Computed values

Crystal	Space group	Theory	Result
tetragonal MgPtAu2	I-4m2, #119	r2SCAN meta-GGA	single-crystal elastic constant C11 201 GPa; single-crystal elastic constant C12 135 GPa; single-crystal elastic constant C13 124 GPa; single-crystal elastic constant C33 204 GPa; single-crystal elastic constant C44 57.4 GPa; single-crystal elastic constant C66 78.1 GPa
anticotunnite Na2S	-	r2SCAN meta-GGA	single-crystal elastic constant C11 54.8 GPa; single-crystal elastic constant C12 14.6 GPa; single-crystal elastic constant C13 17.6 GPa; single-crystal elastic constant C22 56.2 GPa; single-crystal elastic constant C23 21.1 GPa; single-crystal elastic constant C33 63.6 GPa
Ca2WMoO6	C2/m	r²SCAN+U	single-crystal elastic constant C11 270 GPa; single-crystal elastic constant C12 106 GPa; single-crystal elastic constant C13 145 GPa; single-crystal elastic constant C22 262 GPa; single-crystal elastic constant C23 135 GPa; single-crystal elastic constant C33 277 GPa
monoclinic Ba2SnBiP	P21/m, #11	r²SCAN+rVV10	single-crystal elastic constant C44 7.8 GPa; single-crystal elastic constant C55 7.5 GPa; single-crystal elastic constant C66 6.5 GPa; single-crystal elastic constant C15 -4.7 GPa; single-crystal elastic constant C25 1.2 GPa; single-crystal elastic constant C35 3.0 GPa
cubic Sc2GaS4	Fd-3m, #227	r2SCAN meta-GGA	single-crystal elastic constant C11 121 GPa; single-crystal elastic constant C12 52.9 GPa; single-crystal elastic constant C44 37.3 GPa
triclinic C10H8CoN6O4S2	P-1, #2	r²SCAN+rVV10	single-crystal elastic constant C11 32.5 GPa; single-crystal elastic constant C12 17.7 GPa; single-crystal elastic constant C13 14.7 GPa; single-crystal elastic constant C22 32.2 GPa; single-crystal elastic constant C23 13.1 GPa; single-crystal elastic constant C33 42.0 GPa
La2NiGaO6	C2/m	r²SCAN+U	single-crystal elastic constant C44 60.9 GPa; single-crystal elastic constant C55 85.5 GPa; single-crystal elastic constant C66 33.6 GPa; single-crystal elastic constant C15 -28.5 GPa; single-crystal elastic constant C25 -3.1 GPa; single-crystal elastic constant C35 -12.2 GPa
orthorhombic Sc3SiN	Cmcm, #63	r2SCAN meta-GGA	single-crystal elastic constant C11 196 GPa; single-crystal elastic constant C12 65.9 GPa; single-crystal elastic constant C13 67.1 GPa; single-crystal elastic constant C22 181 GPa; single-crystal elastic constant C23 75.4 GPa; single-crystal elastic constant C33 247 GPa
monoclinic CaLa2YS4	P2/m, #10	r2SCAN meta-GGA	single-crystal elastic constant C46 24.9 GPa
C13H17N3O	Cc	r²SCAN+rVV10	single-crystal elastic constant C46 -0.7 GPa
tetragonal Y2Ni4Ge3Sb	P-4m2, #115	r2SCAN meta-GGA	single-crystal elastic constant C11 185 GPa; single-crystal elastic constant C12 81.6 GPa; single-crystal elastic constant C13 103 GPa; single-crystal elastic constant C33 179 GPa; single-crystal elastic constant C44 47.9 GPa; single-crystal elastic constant C66 45.4 GPa
cubic ScMgPdPt	F-43m, #216	r2SCAN meta-GGA	single-crystal elastic constant C11 147 GPa; single-crystal elastic constant C12 117 GPa; single-crystal elastic constant C44 54.4 GPa